DFT results

compound; space group; functional; result
SrAgGa2Al; I-4m2; r2SCAN; "electric field gradient V_zz at Ga -1.75 ×10²¹ V/m²; Ga quadrupolar asymmetry parameter η_Q 0.92; unsigned quadrupole coupling constant (QCC) of Ga 7.25 MHz; highest-frequency Ga NQR line 4.11 MHz; electric field gradient V_zz at Al -1.07 ×10²¹ V/m²; Al quadrupolar asymmetry parameter η_Q 0.00"
Ba2LaAg5O6; C2/m, monoclinic; r2SCAN; "electric field gradient V_zz at Ba -3.52 ×10²¹ V/m²; Ba quadrupolar asymmetry parameter η_Q 0.76; unsigned quadrupole coupling constant (QCC) of Ba 20.1 MHz; highest-frequency Ba NQR line 11.0 MHz; electric field gradient V_zz at La 8.86 ×10²¹ V/m²; La quadrupolar asymmetry parameter η_Q 0.19"
BaSrRh2In4; Amm2, orthorhombic; r2SCAN; "electric field gradient V_zz at Ba 5.71 ×10²¹ V/m²; Ba quadrupolar asymmetry parameter η_Q 0.41; unsigned quadrupole coupling constant (QCC) of Ba 32.6 MHz; highest-frequency Ba NQR line 16.8 MHz; electric field gradient V_zz at Sr -5.98 ×10²¹ V/m²; Sr quadrupolar asymmetry parameter η_Q 0.96"
BaAgZnBi2; I-4m2; r²SCAN+rVV10; "electric field gradient V_zz at Zn 0.34 ×10²¹ V/m²; Zn quadrupolar asymmetry parameter η_Q 0.00; unsigned quadrupole coupling constant (QCC) of Zn 1.01 MHz; highest-frequency Zn NQR line 0.303 MHz; electric field gradient V_zz at Bi 33.7 ×10²¹ V/m²; Bi quadrupolar asymmetry parameter η_Q 0.60"